Computed values

DFT-r2SCAN run on KTaO3 (potassium tantalum oxide) [Pm-3m], (100) surface plane finished: E_surf = 0.91 J m-2